First-principles data

Formula  Symmetry  Functional  Result
monoclinic As2 Fe1 Mg1 O7  No. 14  r2SCAN+U  mean net atomic charge of Mg from Bader analysis 1.79 e; mean net atomic charge of Fe from Bader analysis 1.53 e; mean net atomic charge of As from Bader analysis 2.88 e; mean net atomic charge of O from Bader analysis -1.30 e
Ce2O2(CN2)  P63/mmc  HSE06 hybrid DFT  computed Eg (direct) 3.25 eV
monoclinic C₁₃H₉BrN₂O₂  No. 4  r2SCAN+rVV10 shifted to the HSE06 gap  static refractive index n(0) 2.03; optical dielectric constant 4.12; index of refraction n for 589 nm light 2.24; Δn(λ → ∞) 0.780; birefringence at a wavelength of 589 nm 1.086; Abbe no. 4.5
trigonal Cl6 Ge1 Rb1 Sc1  No. 149  r2SCAN+rVV10  m*_DOS (electrons) 25 m_e; Nc at 300 K 3.2e+21 cm⁻³; E_CB2 − E_CB1 0.00 eV; effective mass of holes 18 m_e; hole DOS effective mass 16 m_e; effective density of states in the valence band at 300 K 1.6e+21 cm⁻³